Simulation summary

Task: estimate the DFT-PBEsol result for Al₃Co₃Ni [R3m].
Answer: density of states within about 0.2 eV of the Fermi energy 0.973 states/eV per atom, spin polarization P close to the Fermi level -41.87 % and maximum local spin moment 1.292 μ_B

Task: estimate the DFT-HSE06 result for the (100) surface of LaRh2SbAs [P4/nmm] (8.8 Å film).
Answer: density of states within about 0.2 eV of the Fermi energy 0.310 states/eV per atom

Task: estimate the r2SCAN+SOC result for the (010) surface plane of InIr [C2/m] (t_film = 4.4 Å).
Answer: density of states within about 0.2 eV of the Fermi energy 0.761 states/eV per atom

Task: estimate the DFT-PBEsol result for a (110) film of Ru3PtGeSi3 (about 11 Å thick, with V for the outermost Si).
Answer: density of states within about 0.2 eV of the Fermi energy 0.579 states/eV per atom, spin polarization P close to the Fermi level 23.79 % and maximum local spin moment 0.889 μ_B

Q: What does DFT-HSE06 give for Ca₂PPt [Amm2]?
A: The density of states within about 0.2 eV of the Fermi energy is 0.494 states/eV per atom and the mean Fermi velocity ⟨vF⟩ is 3.594 10⁵ m/s.

Q: What does DFT (LDA) give for the (110) surface plane of AgAl₂Mn [P4/mmm] (t_film = 9.8 Å) (remark: doubtful)?
A: The density of states within about 0.2 eV of the Fermi energy is 0.522 states/eV per atom and the spin polarization P close to the Fermi level is -15.59 %.

Task: estimate the DFT (LDA) result for BaNi₃ [R3̄m].
Answer: density of states within about 0.2 eV of the Fermi energy 1.088 states/eV per atom and mean Fermi velocity ⟨vF⟩ 2.364 10⁵ m/s

Task: estimate the SOGGA result for the (101̄0) surface plane of Co₃SiTi₂ [P6₃/mmc] (t_film = 4.1 Å).
Answer: density of states within about 0.2 eV of the Fermi energy 1.110 states/eV per atom

Q: What does AM05 give for the (101̄0) surface plane of Ge₂Pd₃SiTi₃ [P6̄2m] (t_film = 17.0 Å)?
A: The density of states within about 0.2 eV of the Fermi energy is 0.741 states/eV per atom.

Task: estimate the DFT-HSE06 result for the (110) surface of Zr4NbZn5 [P4/mmm] (7.1 Å film).
Answer: density of states within about 0.2 eV of the Fermi energy 0.749 states/eV per atom

Q: What does HSEsol give for the (010) surface plane of Ag₄Al₅ [P1̄] (t_film = 8.5 Å)?
A: The density of states within about 0.2 eV of the Fermi energy is 0.224 states/eV per atom.

Q: What does DFT-HSE06 give for a (010)-oriented slab of Ca₃N₆YZr₂ (approximately 10 Å in thickness, {11-20}-oriented in the parent hexagonal frame, cadmium in place of the outermost calcium)?
A: The density of states within about 0.2 eV of the Fermi energy is 0.416 states/eV per atom.